Simulation summary

LaPtIn3 (I4mm), ε_biax = +2% in the (001) plane, all other strains zero / r2SCAN meta-GGA (remark: without LO-TO splitting) / top zone-centre optical mode: 174 cm^-1
orthorhombic-I ZrO2 (Pbca) / DFT-LDA (remark: doubtful: it includes the strain energy of another functional's geometry) / heat of formation: -3.88 eV atom⁻¹; vs observed: ZrO2 (phase not stated): formation enthalpy -1096.7 kJ/mol
HfWRuC (P-6m2) / SevenNet-l3i5 (machine-learned potential) / polycrystalline shear modulus in the Voigt-Reuss-Hill approximation: 54.04 GPa / VRH Young's modulus: 151.6 GPa / elastic modulus C11: 316.0 GPa / elastic modulus C12: 190.0 GPa / elastic modulus C13: 253.3 GPa / elastic modulus C33: 348.2 GPa
TiGe3O8 (C222) / DFT (PBEsol) / polycrystalline transverse sound velocity: 3.917 km/s / Debye temperature ΘD from the average sound velocity: 590.7 K
TiNbCSi (Pmm2) / DFT (PBEsol) / wavenumber of the lowest-lying optical phonon at the Brillouin zone centre (negative if imaginary): 77.52 cm^-1
NiAs-type SnCu, +1.5% shear deformation between [0001] and [11-20] / r2SCAN meta-GGA / density of electronic states g(E) within roughly 0.2 eV on either side of the Fermi level: 0.317 states/eV per atom / average vF: 11.82 10⁵ m/s / elastic strain energy: 0.651 meV atom⁻¹ / shear stress component: 0.789 GPa
Sc4AsSe3 (Cmmm), under biaxial strain of +2% in the (001) plane / vdW-DF2 / density of electronic states g(E) within roughly 0.2 eV on either side of the Fermi level: 0.646 states/eV per atom / elastic strain energy: 6.467 meV atom⁻¹ / mean in-plane stress σ∥ (positive = tensile): 2.417 GPa
RuRh2Pt (I-4m2), +1.5% [001] uniaxial strain / DFT (PBEsol) / wavenumber of the lowest-lying optical phonon at the Brillouin zone centre (negative if imaginary): 158.5 cm^-1